Simulation summary

PBEsol run on Mg1 P1 Sn1, slab model of the (10-11) surface, about 8 Å thick (on the ordered crystal's own axes), with Pb for the outermost Sn finished: density of states N(E) averaged over approximately EF ± 0.2 eV = 0.503 states/eV per atom
vdW-DF3-opt1 run on (100) B1 C1 Co1 Zr1 surface in P4/nmm, tetragonal, 6.7 Å film finished: density of states N(E) averaged over approximately EF ± 0.2 eV = 0.556 states/eV per atom